Relaxed structures from a DFT study of Se on O's site in ZrO2 (P21/c)

They can include metastable forms and reference structures, such as a clean host or a free molecule. Learned potentials proposed many of the starting structures, and made any amorphous part.

A periodic cell (O95SeZr48, charge +8), relaxed in HSE06:
144
Lattice="-4.2917 -10.4497 -5.2508 4.2917 -10.4497 5.2508 -11.1685 5.2249 5.2802" pbc="T T T"
Zr -3.364 -10.223 -3.67
O -4.956 -9.108 -2.734
O -4.521 -11.803 -2.482
O -4.525 -6.566 -2.484
O -7.788 -9.533 -1.871
O -2.554 -14.834 -1.77
O -2.626 -9.548 -1.804
Zr -6.069 -10.647 -1.528
Zr -6.167 -5.483 -1.478
Zr -3.764 -13.271 -1.102
Zr -9.002 -8.072 -1.08
Zr -3.879 -8.085 -1.062
O -2.107 -17.453 -0.79
O -2.033 -12.218 -0.787
O -7.253 -12.1 -0.77
O -7.3 -6.978 -0.762
O -2.177 -6.905 -0.767
O -12.411 -6.803 -0.671
O -5.334 -14.389 -0.157
O -0.177 -19.545 -0.068
O -10.626 -9.152 -0.09
O -5.403 -9.197 -0.12
O -0.243 -9.117 -0.105
O -5.485 -3.973 -0.067
O -10.524 -3.923 -0.122
O -4.879 -11.725 0.102
O -10.085 -6.485 0.138
O -4.956 -6.502 0.125
O 0.133 -1.206 0.161
O -3.051 -3.516 0.664
O -3.002 -13.977 0.8
O -8.257 -8.752 0.827
O -3.06 -8.719 0.79
O -13.297 -3.559 0.803
O -8.226 -3.477 0.798
Zr -1.43 -18.108 1.13
Zr -6.417 -12.8 1.082
Zr -1.345 -12.846 1.116
Zr -6.514 -7.634 1.12
Zr -1.39 -7.585 1.118
Zr -11.607 -2.437 1.094
Zr -6.545 -2.405 1.143
Zr -11.6 -7.588 1.166
Zr -1.352 -2.381 1.193
Zr -4.239 -15.454 1.505
Zr -4.238 -10.243 1.489
Zr 0.736 -10.184 1.479
Zr -9.379 -4.991 1.508
Zr -4.233 -5.008 1.522
Zr 0.745 -15.684 1.595
Zr -9.399 -10.25 1.555
Zr -4.3 0.223 1.561
Zr 1.011 -5.149 1.687
O -2.508 -11.34 1.814
O -2.566 -0.935 1.783
O -2.553 -16.595 1.856
O -7.705 -11.356 1.874
O -12.877 -6.173 1.916
O -7.684 -6.112 1.858
O -2.55 -6.119 1.861
O -7.712 -0.887 1.877
O -0.591 -3.902 2.392
O -5.814 -14.331 2.479
O -5.784 -9.11 2.475
O -0.663 -9.086 2.503
O -10.946 -3.917 2.535
O -5.798 -3.872 2.516
O -5.872 1.34 2.539
O -0.657 -14.381 2.592
O -10.988 -9.119 2.556
O -5.372 -17.014 2.745
O -5.336 -11.786 2.721
O -10.517 -6.568 2.726
O -10.518 -1.388 2.74
O -10.489 -11.871 2.784
O -0.235 -11.786 2.754
O -0.202 -6.573 2.762
O -5.343 -6.544 2.751
O -5.412 -1.314 2.773
O 1.792 -14.58 3.31
O 1.68 -9.673 3.326
O -3.518 -14.791 3.429
O -8.59 -14.727 3.377
O -3.436 -9.538 3.367
O -8.581 -4.281 3.384
O -3.431 -4.244 3.356
O -8.799 0.931 3.373
O -8.635 -9.497 3.566
Zr -6.84 -15.842 3.722
Zr -6.905 -10.678 3.679
Zr -1.797 -10.666 3.73
Zr -12.105 -5.416 3.746
Zr -1.763 -5.405 3.726
Zr -6.863 -5.339 3.654
Zr -12.043 -0.47 3.723
Zr -12.028 -10.744 3.797
Zr -6.947 -0.2 3.784
Zr -9.918 -7.993 4.048
Zr -4.532 -8.042 4.038
Zr -4.663 -13.262 4.131
Zr -4.635 -2.768 4.12
Zr -9.719 -13.26 4.202
Zr 0.175 -13.264 4.228
O 2.203 -12.234 4.205
Zr 0.441 -8.058 4.18
Zr -9.779 -2.896 4.175
Zr -9.615 2.481 4.314
O -2.957 -12.157 4.477
O -8.113 -12.123 4.524
O -8.164 -6.898 4.482
O -2.943 -6.878 4.488
O -8.167 -1.679 4.551
O -11.644 1.57 4.617
O -6.169 -9.155 5.024
O -6.188 -3.881 5.128
O -1.104 -9.194 5.153
O -11.103 -9.176 5.288
O -10.993 -11.753 5.424
O -0.649 -11.752 5.39
O -5.783 -11.692 5.358
O -10.915 -6.454 5.374
O -0.612 -6.522 5.376
O -5.706 -6.381 5.379
O -10.976 -1.158 5.406
O -5.806 -1.234 5.396
Zr -7.083 -7.647 5.918
O 1.265 -8.837 5.976
O -3.925 -8.732 6.002
O -9 -3.692 6.032
O -3.817 -3.49 5.981
O -9.183 1.691 6.065
Zr -7.319 -2.449 6.341
Zr -2.197 -7.614 6.374
Zr -5.013 -10.278 6.718
Zr -4.935 -4.869 6.727
O -8.896 -7.482 7.005
O -8.657 -11.425 7.148
O -3.478 -6.203 7.173
O -8.511 -1.001 7.2
O -7.123 -9.223 7.466
O -6.678 -4.068 7.77
O -6.774 -6.911 8.134
Se -8.155 -8.123 8.428
Zr -7.742 -5.149 9.154

A periodic cell (O95SeZr48, charge +7, net moment 1 μB), relaxed in HSE06:
144
Lattice="-4.2917 -10.4497 -5.2508 4.2917 -10.4497 5.2508 -11.1685 5.2249 5.2802" pbc="T T T"
Zr -3.373 -10.225 -3.692
O -4.964 -9.115 -2.746
O -4.514 -11.804 -2.501
O -4.511 -6.58 -2.5
O -7.789 -9.539 -1.868
O -2.57 -14.812 -1.812
O -2.638 -9.565 -1.816
Zr -6.08 -10.665 -1.531
Zr -6.163 -5.492 -1.494
Zr -3.782 -13.279 -1.094
Zr -9.009 -8.074 -1.086
Zr -3.869 -8.092 -1.07
O -2.105 -17.454 -0.812
O -2.039 -12.222 -0.794
O -7.262 -12.132 -0.774
O -7.305 -6.973 -0.769
O -2.148 -6.918 -0.796
O -12.429 -6.874 -0.741
O -0.435 -3.827 -0.396
O -0.175 -19.57 -0.087
O -5.345 -14.406 -0.136
O -10.61 -9.166 -0.094
O -5.399 -9.205 -0.129
O -0.252 -9.15 -0.109
O -5.515 -3.991 -0.057
O -10.546 -3.926 -0.121
O -4.897 -11.739 0.1
O -10.111 -6.489 0.124
O -4.949 -6.507 0.1
O -3.091 -3.514 0.689
O -2.99 -14 0.786
O -8.248 -8.752 0.81
O -3.063 -8.722 0.792
O -13.334 -3.498 0.827
O -8.248 -3.488 0.808
Zr -1.432 -18.12 1.111
Zr -1.341 -12.852 1.109
Zr -6.459 -12.821 1.092
Zr -11.647 -7.609 1.129
Zr -6.515 -7.641 1.103
Zr -1.379 -7.598 1.113
Zr -11.614 -2.426 1.089
Zr -6.568 -2.416 1.163
Zr -1.357 -2.401 1.2
Zr -4.251 -15.464 1.509
Zr -4.246 -10.259 1.485
Zr 0.752 -10.196 1.483
Zr -9.403 -5.008 1.509
Zr -4.242 -5.025 1.531
Zr 0.752 -15.697 1.576
Zr -9.408 -10.237 1.555
Zr 0.982 -5.089 1.617
Zr -4.3 0.213 1.563
O -2.549 -16.605 1.847
O -2.512 -11.349 1.804
O -2.535 -6.108 1.832
O -2.576 -0.944 1.805
O -7.706 -11.344 1.868
O -7.713 -6.151 1.871
O -12.875 -6.148 1.877
O -7.708 -0.876 1.856
O -0.612 -3.898 2.447
O -5.819 -14.336 2.492
O -10.994 -9.099 2.549
O -5.788 -9.117 2.471
O -0.654 -9.099 2.501
O -10.961 -3.916 2.529
O -5.815 -3.888 2.531
O -5.867 1.336 2.528
O -0.646 -14.392 2.592
O -5.365 -17.023 2.74
O -5.345 -11.794 2.721
O -10.53 -6.567 2.725
O -5.348 -6.564 2.705
O -0.199 -6.575 2.744
O -10.508 -1.397 2.739
O -10.492 -11.79 2.789
O -0.247 -11.801 2.761
O -5.415 -1.334 2.782
O 1.798 -14.568 3.335
O 1.723 -9.686 3.301
O -8.626 -14.759 3.423
O -3.516 -14.795 3.422
O -3.464 -9.574 3.381
O -8.603 -4.321 3.391
O -3.453 -4.288 3.384
O -8.763 0.905 3.393
O -8.628 -9.483 3.53
Zr -6.869 -15.858 3.714
Zr -6.904 -10.66 3.68
Zr -1.813 -10.673 3.731
Zr -12.109 -5.426 3.739
Zr -6.876 -5.372 3.658
Zr -1.756 -5.424 3.724
Zr -12.049 -10.714 3.768
Zr -11.992 -0.449 3.754
Zr -6.949 -0.207 3.775
Zr -9.882 -7.971 4.045
Zr -4.553 -8.041 4.029
Zr -4.677 -13.271 4.131
Zr -9.737 -13.233 4.184
Zr 0.453 -8.068 4.158
Zr -9.785 -2.911 4.175
Zr -4.657 -2.803 4.151
Zr -9.7 2.47 4.215
Zr 0.131 -13.263 4.26
O 2.109 -12.181 4.324
O -2.906 -6.945 4.435
O -2.955 -12.187 4.468
O -8.106 -12.123 4.504
O -8.161 -1.702 4.515
O -8.133 -6.907 4.576
O -6.192 -9.136 5.046
O -1.101 -9.207 5.141
O -6.231 -3.913 5.152
O -11.071 -9.165 5.285
O -5.633 -6.384 5.27
O -0.68 -11.758 5.406
O -11.004 -11.75 5.41
O -5.782 -11.685 5.355
O -10.909 -6.471 5.381
O -0.603 -6.53 5.366
O -10.94 -1.237 5.402
O -5.812 -1.244 5.4
O -11.048 3.987 5.385
O 1.256 -8.836 5.97
O -3.952 -8.699 6.021
Zr -6.983 -7.588 6.041
O -9.01 -3.684 6.033
O -3.877 -3.486 6.032
O -9.166 1.719 6.033
Zr -7.331 -2.416 6.343
Zr -2.196 -7.617 6.36
Zr -5.033 -10.266 6.724
Zr -5.014 -4.922 6.775
O -8.605 -11.318 7.118
O -8.836 -7.384 7.081
O -3.421 -6.142 7.112
O -8.532 -0.956 7.164
O -6.921 -9.159 7.583
O -6.671 -3.884 7.797
O -6.395 -6.547 7.925
Se -8.229 -8.084 8.534
Zr -7.663 -5.168 9.084

A periodic cell (O95SeZr48, charge +5, net moment 1 μB), relaxed in HSE06:
144
Lattice="-4.2917 -10.4497 -5.2508 4.2917 -10.4497 5.2508 -11.1685 5.2249 5.2802" pbc="T T T"
Zr -3.383 -10.192 -3.705
O -4.963 -9.106 -2.76
O -4.485 -11.803 -2.536
O -4.506 -6.576 -2.526
O -2.608 -14.792 -1.834
O -7.787 -9.562 -1.844
O -2.644 -9.551 -1.845
O -2.649 -4.318 -1.805
Zr -6.066 -10.658 -1.545
Zr -6.171 -5.527 -1.536
Zr -3.793 -13.284 -1.082
Zr -9.013 -8.073 -1.082
Zr -3.839 -8.055 -1.077
O -2.092 -17.448 -0.842
O -2.067 -12.189 -0.795
O -7.241 -12.137 -0.799
O -7.293 -6.994 -0.783
O -12.483 -6.89 -0.773
O -2.106 -6.927 -0.801
O -0.157 -19.596 -0.121
O -5.369 -14.407 -0.113
O -0.086 -14.414 -0.081
O -10.586 -9.156 -0.088
O -5.386 -9.193 -0.13
O -0.241 -9.175 -0.11
O -0.295 -3.975 -0.141
O -10.555 -3.931 -0.111
O -0.154 -1.307 -0.063
O -5.576 -4.052 -0.027
O -4.899 -11.721 0.102
O -10.122 -6.486 0.133
O -4.936 -6.509 0.093
O -3.095 -3.389 0.62
O -3.032 -13.976 0.794
O -8.234 -8.731 0.823
O -3.056 -8.713 0.798
O -13.343 -3.469 0.838
O -8.281 -3.46 0.842
Zr -1.397 -18.105 1.079
Zr -6.467 -12.804 1.101
Zr -1.361 -12.849 1.095
Zr -11.687 -7.605 1.106
Zr -6.51 -7.628 1.102
Zr -1.351 -7.604 1.105
Zr -11.619 -2.382 1.12
Zr -1.33 -2.478 1.223
Zr -6.61 -2.383 1.202
Zr 0.795 -15.639 1.538
Zr -4.281 -15.457 1.526
Zr -4.248 -10.241 1.497
Zr 0.843 -10.197 1.506
Zr -9.424 -5.006 1.53
Zr 0.927 -5.023 1.526
Zr -9.41 -10.21 1.57
Zr -4.255 -5.035 1.554
Zr -4.268 0.214 1.561
O -2.558 -16.598 1.821
O -2.509 -11.326 1.813
O -7.701 -6.118 1.849
O -2.521 -6.067 1.799
O -2.547 -0.93 1.764
O -7.692 -11.316 1.873
O -12.881 -6.105 1.854
O -7.71 -0.842 1.855
O -5.821 -14.31 2.509
O -10.98 -9.072 2.541
O -5.794 -9.09 2.495
O -0.634 -9.107 2.514
O -10.97 -3.883 2.537
O -5.818 -3.868 2.537
O -0.643 -3.888 2.528
O -5.843 1.346 2.53
O -0.722 -14.383 2.555
O -5.34 -11.773 2.74
O -0.212 -6.566 2.742
O -5.331 -6.537 2.7
O -5.365 -17.02 2.761
Se 2.206 -13.13 2.813
O -10.504 -11.765 2.775
O -0.237 -11.829 2.78
O -10.535 -6.556 2.766
O -10.509 -1.349 2.768
O -5.4 -1.323 2.779
O -3.529 -14.811 3.438
O -8.625 -14.737 3.417
O -3.482 -9.576 3.412
O -8.636 -4.337 3.435
O -3.45 -4.275 3.361
O 1.677 -9.702 3.469
O -8.649 -9.502 3.541
O -8.685 0.905 3.45
Zr -6.916 -15.879 3.741
Zr -12.074 -10.666 3.739
Zr -1.815 -10.651 3.735
Zr -6.908 -10.637 3.715
Zr -12.103 -5.421 3.747
Zr -6.91 -5.387 3.69
Zr -1.755 -5.435 3.734
Zr -12.005 -0.311 3.786
Zr -6.94 -0.185 3.772
Zr -4.695 -13.273 4.144
Zr -9.868 -7.971 4.118
Zr -4.598 -8.036 4.077
Zr -9.748 -13.209 4.184
Zr 0.46 -8.059 4.163
Zr -9.818 -2.861 4.178
Zr -4.665 -2.792 4.152
Zr -9.847 2.41 4.158
Zr -0.017 -13.331 4.285
O -2.918 -6.956 4.418
O -2.92 -12.227 4.453
O -8.095 -12.12 4.502
O -8.125 -1.724 4.473
O -8.09 -6.927 4.55
O -1.102 -9.206 5.145
O -6.223 -9.114 5.108
O -6.227 -3.921 5.151
O -5.649 -6.41 5.278
O -0.688 -11.756 5.418
O -10.976 -11.741 5.387
O -5.777 -11.668 5.375
O -10.918 -6.485 5.416
O -0.618 -6.516 5.371
O -10.922 -1.294 5.397
O -5.791 -1.228 5.396
O 1.223 -8.755 6.03
O -3.945 -8.68 6.044
O -3.875 -3.453 6.024
O -9.041 -3.57 6.094
O -9.149 1.775 6.06
Zr -7.01 -7.546 6.197
Zr -7.338 -2.355 6.334
Zr -2.191 -7.619 6.364
O -9.111 -8.55 6.499
Zr -5.088 -10.212 6.778
Zr -5 -4.934 6.763
O -8.559 -11.288 7.105
O -3.354 -6.08 7.064
O -8.529 -0.867 7.085
O -8.577 -6.264 7.187
O -6.68 -9.057 7.747
O -6.647 -3.83 7.767
O -6.16 -6.491 7.913
Zr -7.615 -5.176 8.914

A periodic cell (O95SeZr48, charge +6), relaxed in HSE06:
144
Lattice="-4.2917 -10.4497 -5.2508 4.2917 -10.4497 5.2508 -11.1685 5.2249 5.2802" pbc="T T T"
Zr -3.387 -10.224 -3.592
O -4.976 -9.075 -2.665
O -4.511 -6.544 -2.476
O -4.633 -11.792 -2.302
O -2.551 -14.762 -1.79
O -7.844 -9.535 -1.764
O -2.632 -9.542 -1.834
O -2.682 -4.398 -1.732
Zr -6.112 -5.49 -1.492
Zr -6.078 -10.412 -1.395
Zr -9.034 -8.024 -1.057
Zr -3.821 -8.012 -1.053
Zr -3.699 -13.267 -1.043
O -7.168 -12.212 -0.987
O -2.071 -17.436 -0.798
O -7.293 -6.954 -0.751
O -2.087 -7.007 -0.815
O -2.094 -12.101 -0.74
O -12.373 -6.844 -0.721
Se -1.273 -3.02 -0.459
O -5.369 -14.368 -0.202
O -0.17 -19.817 -0.076
O -0.225 -14.418 -0.079
O -10.597 -9.176 -0.078
O -0.216 -9.1 -0.143
O -10.493 -3.94 -0.12
O -5.385 -9.092 -0.018
O -5.261 -3.981 -0.007
O -0.199 -1.771 0.025
O -4.969 -6.518 0.145
O -4.989 -11.639 0.218
O -10.099 -6.495 0.174
O -2.649 -3.168 0.574
O -3.056 -13.918 0.833
O -8.254 -8.722 0.845
O -3.047 -8.693 0.833
O -13.339 -3.585 0.834
O -8.18 -3.506 0.832
Zr -1.371 -18.062 1.121
Zr -6.454 -12.831 1.118
Zr -1.353 -12.776 1.099
Zr -1.347 -7.6 1.092
Zr -11.608 -2.46 1.072
Zr -6.497 -2.394 1.132
Zr -11.639 -7.622 1.171
Zr -6.57 -7.639 1.16
Zr 0.858 -15.468 1.526
Zr -4.231 -15.448 1.533
Zr 0.905 -10.18 1.469
Zr -9.386 -5.008 1.54
Zr -4.274 0.265 1.533
Zr -9.406 -10.244 1.576
Zr -4.259 -10.204 1.593
Zr -4.374 -5.182 1.605
Zr 1.022 -5.066 1.631
O -7.676 -11.352 1.801
O -2.557 -6.075 1.83
O -7.666 -0.893 1.823
O -2.534 -0.732 1.82
O -2.533 -16.572 1.853
O -2.551 -11.306 1.859
O -12.965 -6.237 1.913
O -7.681 -6.092 1.89
O -0.594 -3.935 2.443
O -5.789 -14.314 2.479
O -0.723 -14.316 2.531
O -10.994 -9.111 2.548
O -0.658 -9.083 2.502
O -10.968 -3.924 2.504
Zr -2.052 -2.518 2.487
O -5.831 1.37 2.528
O -5.847 -9.083 2.586
O -5.811 -3.913 2.608
O -0.229 -11.765 2.695
O -10.508 -1.392 2.716
O -5.333 -1.356 2.741
O -5.357 -16.988 2.757
O -10.48 -11.813 2.785
O -5.358 -11.783 2.794
O -10.547 -6.585 2.758
O -0.199 -6.578 2.757
O -5.349 -6.54 2.777
O -3.321 -4.043 3.144
O -8.554 0.911 3.349
O -3.485 -14.796 3.442
O -8.594 -14.738 3.381
O 1.629 -9.643 3.45
O -8.676 -9.606 3.477
O -3.501 -9.54 3.483
O -8.672 -4.344 3.5
Zr -12.13 -0.375 3.579
Zr -6.866 -15.824 3.717
O 2.23 -12.424 3.736
Zr -1.792 -10.608 3.727
Zr -1.714 -5.508 3.744
Zr -6.88 -0.213 3.724
Zr -12.008 -10.695 3.805
Zr -6.928 -10.676 3.758
Zr -6.979 -5.456 3.803
Zr -12.036 -5.409 3.75
Zr 0.216 -13.247 4.022
Zr -9.55 2.453 4.019
Zr -9.793 -13.309 4.214
Zr -4.632 -13.25 4.159
Zr -9.838 -8.073 4.191
Zr -4.712 -8.06 4.223
Zr 0.482 -8.067 4.169
Zr -9.781 -2.811 4.161
Zr -4.798 -2.825 4.214
O -8.102 -12.209 4.478
O -2.878 -12.214 4.46
O -8.104 -7.026 4.456
O -3.018 -6.848 4.481
O -8.097 -1.685 4.483
O -1.102 -9.16 5.142
O -6.274 -9.19 5.22
O -6.282 -3.946 5.2
O -0.573 -11.731 5.348
O -10.937 -11.759 5.429
O -5.766 -11.723 5.378
O -5.804 -6.49 5.395
O -0.632 -6.485 5.367
O -10.934 -6.444 5.377
O -5.751 -1.282 5.374
O -11.029 -0.964 5.358
O -3.857 -3.564 5.924
O -9.273 1.692 5.904
O -3.921 -8.72 6.06
O 1.215 -8.691 6.067
O -9.138 -3.348 6.123
O -9.107 -8.702 6.154
Zr -7.393 -7.603 6.385
Zr -2.204 -7.604 6.366
Zr -7.344 -2.379 6.384
Zr -5.1 -10.252 6.767
Zr -5.072 -5.009 6.785
O -8.443 -5.898 6.901
O -8.593 -11.405 7.062
O -3.422 -6.161 7.141
O -8.482 -0.873 7.158
O -6.673 -3.865 7.811
O -6.701 -9.109 7.91
O -6.2 -6.531 8.032
Zr -7.758 -5.294 8.856

A periodic cell (O95SeZr48, charge +4), relaxed in HSE06:
144
Lattice="-4.2917 -10.4497 -5.2508 4.2917 -10.4497 5.2508 -11.1685 5.2249 5.2802" pbc="T T T"
Zr -3.403 -10.219 -3.671
O -4.97 -9.099 -2.712
O -4.506 -6.56 -2.501
O -4.634 -11.835 -2.376
O -2.55 -14.738 -1.789
O -7.824 -9.552 -1.773
O -2.64 -9.557 -1.845
O -2.61 -4.311 -1.805
Zr -6.052 -10.493 -1.454
Zr -6.107 -5.474 -1.521
Zr -9.011 -8.04 -1.062
Zr -3.812 -8.027 -1.084
Zr -3.75 -13.255 -1.034
O -7.168 -12.262 -1.005
O -2.09 -17.397 -0.798
O -7.282 -6.954 -0.769
O -2.105 -6.962 -0.811
O -12.343 -6.937 -0.786
O -2.104 -12.117 -0.747
O -0.217 -9.098 -0.15
O -0.218 -19.64 -0.117
O -5.37 -14.404 -0.117
O -0.225 -14.391 -0.094
O -10.584 -9.192 -0.081
O -5.374 -9.121 -0.07
O -10.524 -3.951 -0.113
O -5.416 -3.981 -0.115
O -4.943 -6.502 0.123
Se -0.889 -2.586 0.074
O -4.974 -11.669 0.187
O -10.109 -6.502 0.172
O -3.053 -13.918 0.843
O -8.237 -8.718 0.831
O -3.038 -8.713 0.805
O -13.351 -3.561 0.821
O -8.207 -3.508 0.819
O -3.132 -3.49 0.788
Zr -1.352 -18.055 1.096
Zr -6.462 -12.848 1.116
Zr -1.334 -12.804 1.12
Zr -11.665 -7.619 1.146
Zr -6.525 -7.626 1.13
Zr -1.356 -7.587 1.086
Zr -11.623 -2.441 1.094
Zr -6.5 -2.404 1.107
Zr -4.243 -15.448 1.538
Zr 0.873 -15.44 1.524
Zr 0.886 -10.198 1.492
Zr -4.309 -5.083 1.519
Zr -9.398 -5.012 1.533
Zr -4.271 0.252 1.532
Zr -9.404 -10.228 1.554
Zr -4.239 -10.213 1.568
Zr 0.998 -5.066 1.662
O -2.535 -16.557 1.826
O -7.679 -11.347 1.786
O -7.672 -0.911 1.834
O -2.565 -0.781 1.818
O -2.526 -11.322 1.858
O -12.925 -6.197 1.884
O -7.692 -6.113 1.864
O -2.558 -6.129 1.873
Zr -2.173 -2.653 2.379
O -5.822 -14.317 2.504
O -0.672 -14.324 2.529
O -11.002 -9.106 2.529
O -5.829 -9.103 2.538
O -0.66 -9.102 2.498
O -10.972 -3.919 2.505
O -5.831 1.352 2.53
O -0.635 -3.995 2.572
O -5.792 -3.909 2.56
O -0.183 -11.794 2.747
O -10.514 -1.388 2.735
O -5.362 -17.003 2.764
O -10.494 -11.801 2.77
O -5.363 -11.79 2.774
O -10.549 -6.582 2.758
O -5.353 -6.559 2.755
O -0.189 -6.601 2.764
O -5.339 -1.368 2.75
O -3.351 -4.162 3.307
O -8.636 -14.784 3.412
O -3.509 -14.798 3.433
O -8.667 -9.583 3.445
O 1.663 -9.58 3.423
O -8.571 0.882 3.37
O -3.488 -9.549 3.454
O -8.649 -4.331 3.456
Zr -12.134 -0.284 3.606
Zr -6.887 -15.849 3.726
Zr -6.927 -10.673 3.732
Zr -1.772 -10.65 3.735
Zr -6.942 -5.471 3.748
Zr -12.066 -5.421 3.748
Zr -6.891 -0.224 3.721
Zr -12.017 -10.675 3.801
Zr -1.726 -5.54 3.78
Zr -9.624 2.434 3.98
Zr 0.352 -13.304 4.127
Zr -9.788 -2.838 4.14
Zr -9.799 -13.28 4.189
Zr -4.658 -13.264 4.161
Zr -9.838 -8.06 4.174
Zr -4.701 -8.066 4.178
Zr 0.483 -8.073 4.173
Zr -4.8 -2.833 4.213
O 2.277 -12.229 4.283
O -8.107 -12.189 4.475
O -2.942 -12.18 4.467
O -8.122 -6.977 4.462
O -3.009 -6.908 4.498
O -8.112 -1.693 4.489
O -1.1 -9.172 5.141
O -6.263 -9.193 5.16
O -6.283 -3.962 5.167
O -10.892 3.961 5.25
O -10.929 -11.711 5.408
O -5.786 -11.73 5.376
O -0.616 -11.729 5.366
O -5.795 -6.493 5.361
O -0.636 -6.51 5.383
O -10.945 -6.447 5.387
O -5.763 -1.289 5.374
O -11.058 -0.925 5.379
O -9.34 1.721 5.923
O -3.896 -3.519 5.985
O -9.078 -8.725 6.092
O -3.933 -8.729 6.065
O 1.224 -8.701 6.064
O -9.108 -3.417 6.093
Zr -7.369 -7.618 6.355
Zr -2.211 -7.627 6.374
Zr -7.355 -2.38 6.368
Zr -5.1 -10.265 6.757
Zr -5.073 -5.019 6.768
O -8.521 -6.03 7.024
O -8.586 -11.393 7.09
O -3.404 -6.135 7.109
O -8.508 -0.883 7.151
O -6.661 -9.139 7.817
O -6.661 -3.865 7.765
O -6.209 -6.559 7.945
Zr -7.741 -5.278 8.852

A periodic cell (O95SeZr48, charge +3, net moment 1 μB), relaxed in HSE06:
144
Lattice="-4.2917 -10.4497 -5.2508 4.2917 -10.4497 5.2508 -11.1685 5.2249 5.2802" pbc="T T T"
Zr -3.426 -10.26 -3.731
O -4.968 -9.112 -2.724
O -4.509 -6.576 -2.508
O -4.623 -11.839 -2.391
O -2.542 -14.748 -1.776
O -7.823 -9.563 -1.77
O -2.641 -9.57 -1.835
O -2.686 -4.376 -1.794
Zr -6.04 -10.499 -1.471
Zr -6.107 -5.475 -1.527
Zr -9.01 -8.042 -1.062
Zr -3.794 -8.042 -1.099
Zr -3.752 -13.257 -1.037
O -7.148 -12.27 -1.037
O -2.088 -17.396 -0.801
O -2.097 -12.127 -0.756
O -7.277 -6.963 -0.778
O -2.084 -6.973 -0.815
O -12.305 -6.945 -0.79
O -0.256 -19.568 -0.12
O -5.367 -14.406 -0.106
O -0.226 -14.383 -0.096
O -10.571 -9.194 -0.078
O -5.367 -9.123 -0.078
O -0.211 -9.097 -0.139
O -5.46 -3.984 -0.132
O -10.524 -3.949 -0.107
Se -0.89 -2.919 -0.04
O -4.94 -6.5 0.118
O -4.968 -11.669 0.18
O -10.087 -6.498 0.176
O -3.059 -13.906 0.847
O -8.23 -8.717 0.832
O -3.037 -8.704 0.814
O -13.359 -3.557 0.817
O -8.211 -3.495 0.83
O -3.282 -3.415 0.831
Zr -1.342 -18.059 1.095
Zr -6.456 -12.849 1.111
Zr -1.333 -12.802 1.115
Zr -11.661 -7.616 1.149
Zr -6.519 -7.623 1.122
Zr -1.343 -7.589 1.091
Zr -11.637 -2.429 1.103
Zr -6.498 -2.397 1.107
Zr -4.241 -15.447 1.539
Zr 0.874 -15.441 1.527
Zr 0.913 -10.21 1.517
Zr -4.319 -5.08 1.518
Zr -9.399 -5.006 1.54
Zr -4.272 0.254 1.533
Zr -9.4 -10.228 1.552
Zr -4.237 -10.209 1.564
Zr 1.022 -5.064 1.666
O -2.531 -16.539 1.816
O -7.671 -11.343 1.78
O -2.543 -6.101 1.848
O -7.678 -0.904 1.841
O -2.551 -0.772 1.791
O -2.524 -11.314 1.854
O -12.898 -6.183 1.881
O -7.684 -6.103 1.859
Zr -2.146 -2.651 2.314
O -5.822 -14.307 2.507
O -0.693 -14.321 2.519
O -10.992 -9.108 2.533
O -5.825 -9.098 2.532
O -0.647 -9.105 2.505
O -10.971 -3.908 2.512
O -5.832 1.358 2.532
O -0.615 -4 2.598
O -5.796 -3.905 2.567
O -0.186 -11.797 2.748
O -5.344 -1.358 2.747
O -5.356 -17 2.764
O -10.483 -11.807 2.768
O -5.358 -11.785 2.775
O -10.536 -6.579 2.765
O -5.352 -6.558 2.751
O -0.185 -6.608 2.767
O -10.518 -1.379 2.751
O -3.33 -4.155 3.3
O -8.621 -14.775 3.404
O -3.52 -14.802 3.442
O -8.663 -9.581 3.448
O -8.593 0.893 3.391
O 1.657 -9.635 3.481
O -3.487 -9.546 3.453
O -8.651 -4.327 3.468
Zr -12.131 -0.263 3.638
Zr -6.88 -15.845 3.727
Zr -6.925 -10.673 3.736
Zr -1.77 -10.644 3.734
Zr -6.942 -5.464 3.748
Zr -12.074 -5.411 3.746
Zr -6.913 -0.214 3.726
Zr -12.008 -10.676 3.805
Zr -1.718 -5.533 3.777
Zr -9.646 2.495 4.009
Zr 0.338 -13.305 4.12
Zr -9.802 -13.287 4.189
Zr -4.661 -13.26 4.169
O 2.344 -12.377 4.213
Zr -9.838 -8.054 4.178
Zr -4.7 -8.062 4.176
Zr 0.501 -8.085 4.175
Zr -9.797 -2.828 4.155
Zr -4.78 -2.823 4.198
O -8.107 -12.184 4.475
O -2.949 -12.172 4.468
O -8.12 -6.973 4.46
O -3.004 -6.909 4.485
O -8.109 -1.698 4.5
O -1.102 -9.167 5.143
O -6.259 -9.189 5.152
O -6.272 -3.956 5.169
O -10.756 4.134 5.176
O -5.789 -6.484 5.344
O -10.923 -11.697 5.404
O -5.791 -11.724 5.386
O -0.628 -11.713 5.356
O -0.636 -6.506 5.384
O -10.94 -6.444 5.396
O -5.756 -1.288 5.373
O -11.027 -0.958 5.39
O -3.891 -3.505 5.978
O -9.287 1.717 5.955
O -9.083 -8.715 6.103
O -3.932 -8.722 6.065
O 1.21 -8.679 6.087
O -9.101 -3.418 6.116
Zr -7.364 -7.614 6.354
Zr -2.208 -7.621 6.371
Zr -7.339 -2.396 6.378
Zr -5.106 -10.248 6.773
Zr -5.074 -5.013 6.766
O -8.504 -6.033 7.041
O -8.575 -11.37 7.091
O -3.39 -6.119 7.097
O -8.494 -0.888 7.157
O -6.667 -9.128 7.799
O -6.659 -3.886 7.781
O -6.18 -6.562 7.902
Zr -7.704 -5.342 8.922
